Calculations on hexagonal AuMg₄Y (space group P6̄2m, No. 189) with r²SCAN yield a mean Bader charge (Y) of 1.38 e, a mean Bader charge (Mg) of 0.63 e and a mean Bader charge (Au) of -3.66 e.
With r²SCAN, we obtain for rhombohedral InCu₆Pd₁₂ (space group R3̄, No. 148) a mean Bader charge (Pd) of -0.20 e, a mean Bader charge (Cu) of 0.25 e and a mean Bader charge (In) of 0.88 e.
With r²SCAN, we obtain for tetragonal PtYSi (space group I4₁md, No. 109) a mean Bader charge (Y) of 1.85 e, a mean Bader charge (Pt) of -2.22 e and a mean Bader charge (Si) of 0.37 e.
Calculations on Nb6SnBi (space group Pm-3) with r²SCAN yield a mean Bader charge (Nb) of 0.32 e, a mean Bader charge (Sn) of -0.91 e and a mean Bader charge (Bi) of -1.03 e.
With r²SCAN, we obtain for monoclinic PtCa₂K₃O₆ (space group C2/m, No. 12) a mean Bader charge (K) of 0.81 e, a mean Bader charge (Ca) of 1.55 e, a mean Bader charge (Pt) of 1.67 e and a mean Bader charge (O) of -1.20 e.
Calculations on rhombohedral InK₂CsBr₆ (space group R3, No. 146) with r²SCAN+rVV10 yield a mean Bader charge (Cs) of 0.85 e, a mean Bader charge (K) of 0.85 e, a mean Bader charge (In) of 1.56 e and a mean Bader charge (Br) of -0.69 e.
With r²SCAN, we obtain for orthorhombic IrRhNiFe (space group Pmm2, No. 25) a mean Bader charge (Fe) of 0.71 e, a mean Bader charge (Ni) of 0.25 e, a mean Bader charge (Rh) of -0.37 e and a mean Bader charge (Ir) of -0.59 e.
With r²SCAN, we obtain for tetragonal Al₄Cr₂Hf (space group I4/mmm, No. 139) a mean Bader charge (Hf) of 1.03 e, a mean Bader charge (Cr) of -0.13 e and a mean Bader charge (Al) of -0.19 e.
With r²SCAN, we obtain for rhombohedral Na₂RbSbF₆ (space group R3, No. 146) a mean Bader charge (Rb) of 0.91 e, a mean Bader charge (Na) of 0.90 e, a mean Bader charge (Sb) of 2.21 e and a mean Bader charge (F) of -0.82 e.
With r²SCAN+rVV10, we obtain for triclinic GaC₃H₇S₂ (space group P1̄, No. 2) a mean Bader charge (Ga) of 1.26 e, a mean Bader charge (C) of -0.21 e, a mean Bader charge (H) of 0.05 e and a mean Bader charge (S) of -0.51 e.
With r²SCAN+rVV10, we obtain for Nd3S2Cl5 (space group P21/c) a mean Bader charge (Nd) of 2.08 e, a mean Bader charge (S) of -1.24 e and a mean Bader charge (Cl) of -0.75 e.
Calculations on trigonal LuGeTe₃ (space group P3̄1m, No. 162) with r²SCAN+rVV10 yield a mean Bader charge (Lu) of 1.79 e, a mean Bader charge (Ge) of 0.37 e and a mean Bader charge (Te) of -0.72 e.
With r²SCAN, we obtain for tetragonal IrRh₄Nb₅ (space group P4/mmm, No. 123) a mean Bader charge (Nb) of 1.07 e, a mean Bader charge (Rh) of -1.04 e and a mean Bader charge (Ir) of -1.22 e.
With r²SCAN, we obtain for CsTlRhF6 (space group P312) a mean Bader charge (Cs) of 0.96 e, a mean Bader charge (Tl) of 1.03 e, a mean Bader charge (Rh) of 1.91 e and a mean Bader charge (F) of -0.65 e.
With r²SCAN, we obtain for monoclinic Al₃Mo₂Nb₄C₃ (space group C2/c, No. 15) a mean Bader charge (Nb) of 1.09 e, a mean Bader charge (Mo) of 0.25 e, a mean Bader charge (Al) of 0.07 e and a mean Bader charge (C) of -1.70 e.
Calculations on monoclinic Al₂Ni₄Sc₃ (space group C2/m, No. 12) with r²SCAN yield a mean Bader charge (Sc) of 1.52 e, a mean Bader charge (Ni) of -1.76 e and a mean Bader charge (Al) of 1.25 e.
With r²SCAN, we obtain for tetragonal ZnPt₉Ni₂ (space group P4/mmm, No. 123) a mean Bader charge (Ni) of 0.55 e, a mean Bader charge (Pt) of -0.21 e and a mean Bader charge (Zn) of 0.81 e.
Calculations on tetragonal SnNi₇Sb₂ (space group I4/mmm, No. 139) with r²SCAN yield a mean Bader charge (Ni) of -0.14 e, a mean Bader charge (Sn) of 0.55 e and a mean Bader charge (Sb) of 0.21 e.
With r²SCAN, we obtain for tetragonal InZn₂Sc (space group P4/mmm, No. 123) a mean Bader charge (Sc) of 1.43 e, a mean Bader charge (Zn) of -0.47 e and a mean Bader charge (In) of -0.48 e.
Calculations on tetragonal FeInAs₂O₈ (space group I4̄m2, No. 119) with r²SCAN+U yield a mean Bader charge (Fe) of 2.04 e, a mean Bader charge (In) of 2.14 e, a mean Bader charge (As) of 2.82 e and a mean Bader charge (O) of -1.23 e.
With r²SCAN, we obtain for tetragonal Ir₂ZrCa (space group P4/mmm, No. 123) a mean Bader charge (Ca) of 1.32 e, a mean Bader charge (Zr) of 1.79 e and a mean Bader charge (Ir) of -1.55 e.
With r²SCAN, we obtain for orthorhombic CaSi₆N₈ (space group Imm2, No. 44) a mean Bader charge (Ca) of 1.64 e, a mean Bader charge (Si) of 2.93 e and a mean Bader charge (N) of -2.40 e.
With r²SCAN+rVV10, we obtain for Cs2UO2Br4 (space group P21/c) a mean Bader charge (Cs) of 0.87 e, a mean Bader charge (U) of 2.76 e, a mean Bader charge (O) of -0.94 e and a mean Bader charge (Br) of -0.65 e.
Calculations on cubic Co₄La₃Ge₄ (space group I4̄3m, No. 217) with r²SCAN yield a mean Bader charge (La) of 1.38 e, a mean Bader charge (Co) of -0.27 e and a mean Bader charge (Ge) of -0.77 e.